Computed values

1. Mg<sub>3</sub>Au<sub>5</sub> (space group Cmmm): r2SCAN meta-GGA Bader partial charge averaged over Mg sites 1.63 e, Bader partial charge averaged over Au sites -0.98 e
2. BaCa<sub>2</sub>Ga<sub>2</sub>Ge<sub>2</sub> (space group Immm): r2SCAN meta-GGA size of the Ca NMR quadrupolar coupling C<sub>Q</sub> 0.675 MHz, highest nuclear quadrupole resonance frequency of calcium 0.144 MHz, electric field gradient V<sub>zz</sub> at Ga -0.78 ×10²¹ V/m², quadrupole asymmetry parameter for gallium 0.20, size of the Ga NMR quadrupolar coupling C<sub>Q</sub> 3.22 MHz, highest nuclear quadrupole resonance frequency of gallium 1.62 MHz
3. LaAg<sub>5</sub> (space group P6/mmm): r2SCAN meta-GGA imaginary part of the dielectric constant due to interband transitions at 3 eV 5.2, imaginary part of the dielectric constant due to interband transitions at 5 eV 5.2
4. RhTe2S6 (space group C2/m): r²SCAN+rVV10 DOS at the Fermi level (SOC included) 0.16 per eV per atom
5. K<sub>4</sub>Pa<sub>3</sub>PuTe<sub>8</sub> (space group R-3m): r²SCAN+rVV10 Pa-site μ<sub>spin</sub> magnitude (incl. SOC) 1.34 Bohr magnetons, Pu-site μ<sub>spin</sub> magnitude (incl. SOC) 5.04 Bohr magnetons, total spin magnetic moment with spin-orbit coupling 10.62 μB per formula unit
6. Pr4MgCo (space group F-43m): r2SCAN meta-GGA number of 5d electrons per praseodymium atom in filled states 2.4, occupied Pr 5d band center relative to the Fermi level -1.18 eV, number of 3d electrons per cobalt atom in filled states 7.9, occupied Co 3d band center relative to the Fermi level -1.52 eV
7. YbAg<sub>3</sub>Cl<sub>6</sub> (space group P-1): r²SCAN+rVV10 maximum local spin magnetic moment μ<sub>spin</sub> within a sphere 0.74 Bohr magnetons
8. ScAgZnSn (space group Pmmm): r2SCAN meta-GGA (remark: metallic, and in good metals electrons carry most of the heat) ratio of bulk to shear moduli (K/G) 2.05, longitudinal speed of sound 4.33 km s⁻¹, transverse acoustic velocity 2.35 km s⁻¹, average elastic wave velocity v<sub>m</sub> 2.63 km s⁻¹, characteristic Debye temperature Θ 292 K, minimal lattice thermal conductivity (k<sub>min</sub>) 0.70 W/m-K
9. La2CuPtO6 (space group C2/m): r²SCAN+U number of 5d electrons per platinum atom in filled states 7.6, occupied Pt 5d band center relative to the valence band maximum -3.60 eV, number of 2p electrons per oxygen atom in filled states 4.9, occupied O 2p band center relative to the valence band maximum -2.97 eV
10. Sc<sub>6</sub>SbSe<sub>5</sub> (space group C2/m): r2SCAN meta-GGA imaginary part of the dielectric constant due to interband transitions at 0.5 eV 51, imaginary part of the dielectric constant due to interband transitions at 0.75 eV 13, imaginary part of the dielectric constant due to interband transitions at 1 eV 6.1, imaginary part of the dielectric constant due to interband transitions at 1.25 eV 4.2, imaginary part of the dielectric constant due to interband transitions at 1.5 eV 3.6, imaginary part of the dielectric constant due to interband transitions at 2 eV 2.6
11. VWRhPt (space group Pmmm): r2SCAN meta-GGA Drude plasma frequency 6.15 eV, v<sub>F</sub>,rms 6.50 ×10⁵ m/s, interconnect figure of merit ρλ 8.87 ×10⁻¹⁶ Ω m², lowest Drude plasma frequency 6.13 eV, largest principal plasma frequency 6.18 eV, resistivity × MFP along the best axis 8.53 ×10⁻¹⁶ Ω m²
12. VPd6Au2 (space group P-62m): r2SCAN meta-GGA nearest-neighbour bond length d(V–Pd) 2.57 Å, nearest-neighbour bond length d(Pd–Au) 2.74 Å